DFT results

Crystal & Space group & Case & Method & Result \\
\hline
B3P2As & I-4m2 & +1% uniaxial strain along [100] & MACE-MPA-0+D3(BJ) (machine-learned potential) & lowest optical phonon at the zone centre (negative if imaginary) 191.9 cm⁻¹ \\
Ga4N3P & P-6m2 & - & HSE06@PBE & calculated smallest direct gap 0.958 eV \\
Ta4SSe7 & P3m1 & - & PBE+D3(BJ) & lattice constant a 3.410 Å; lattice constant c 24.74 Å; density 8.724 g/cm³; mean distance to the nearest neighbour 2.573 Å \\
HfTiZr2O8 & P-42m & -1% uniaxial strain along [001] & optB88-vdW & calculated smallest direct gap 3.358 eV \\